Ti8Ga4N in P4/mmm was studied in DFT (r2SCAN), where its density equals 5.74 g/cm³, its energy above competing phases equals 72 meV/atom, its cohesive energy equals 4.82 eV/atom and its states at Fermi level equals 0.55 per eV per atom.